Simulation summary

We ran MACE-MPA-0 (machine-learned potential) on alpha-germanium (110) (4.0 Å film, hydrogen-capped) and found that its E_surf with the bulk solid and H2 molecules as reference states is 0.284 J m⁻².
When 3C-silicon carbide (110) (7.7 Å film, hydrogen-capped) is calculated with PBE, the E_surf with the bulk solid and H2 molecules as reference states is -0.093 J m⁻².
We ran rSCAN on BC8 silicon (110) (4.7 Å film, hydrogen-capped) (remark: doubtful: it includes the strain energy of another functional's geometry) and found that its E_surf with the bulk solid and H2 molecules as reference states is -0.033 J m⁻².
We ran WC on ordered Si0.5Ge0.5 (0001) (R-3m) (6.4 Å film, hydrogen-capped) (remark: doubtful: it includes the strain energy of another functional's geometry) and found that its E_surf with the bulk solid and H2 molecules as reference states is 0.200 J m⁻².